{"formula": "Sr3SSe2", "sg": "P-3m1, trigonal", "case": "+1% uniaxial strain along [1-100]", "xc": "HISS", "remark": "without LO-TO splitting", "highest Γ-point phonon frequency [1/cm]": 238}
{"formula": "CaCdSe2", "sg": "R-3m", "xc": "PBEsol+D3(BJ)", "directionally averaged hole effective mass (harmonic mean) [mₑ]": 0.384}